Ni/Ag(111) (single adatom, B step, triangular microfacet) / DFT-PBEsol / adatom energy at the step bottom relative to the terrace -0.786 eV
a single Sn adatom at a close-packed step of Au(100) / r2SCAN+rVV10 / adatom energy at the step bottom relative to the terrace -0.030 eV